harmonic transition-state theory on r2SCAN+rVV10//rev-vdW-DF2 predicts that the bond-breaking step RhCl(PF3)2* → Rh(PF3)2* + Cl* on boron-precovered rhodium (111), 23.5 B nm⁻² (1.57 nm² cell) (remark: the same calculation in rev-vdW-DF2 missed its lab check on clean surfaces' barriers; the surface itself rearranges; a bond is so stretched that an adsorbate may be little more than its pieces; the layer rearranges into a higher form than its reference, and a lower one may exist; it may split as it lands; the layer has a lower arrangement that the search missed; the search may have missed a lower arrangement of the layer; no saddle, and the path may rise further; the slab's lower magnetic state isn't used; may be too fast, as any rise to the separated fragments isn't counted) has a log₁₀ of the forward rate constant k_f (s⁻¹) at 200 °C of 10.0, a log₁₀ of the forward rate constant k_f (s⁻¹) at 300 °C of 10.4 and a log₁₀ of the forward rate constant k_f (s⁻¹) at 400 °C of 10.6.

harmonic transition-state theory on r2SCAN+rVV10//rev-vdW-DF2 gives SiH3N(CH3)2(ads) → N(CH3)2(ads) + SiH3(ads) on the Si-terminated (10-12) surface of NbSi2 at a CH3 precoverage of 7.8 nm⁻² (1.53 nm² cell) (remark: the same calculation in rev-vdW-DF2 missed its lab check on clean surfaces' barriers; the surface itself rearranges; the saddle has no imaginary mode on a rigid slab; the layer rearranges into a higher form than its reference, and a lower one may exist; may include a further rebuilding of the surface; may be too fast, as any rise to the separated fragments isn't counted) a log₁₀ of the forward rate constant k_f (s⁻¹) at 200 °C of -6.4, a log₁₀ of the forward rate constant k_f (s⁻¹) at 300 °C of -3.7 and a log₁₀ of the forward rate constant k_f (s⁻¹) at 400 °C of -1.8.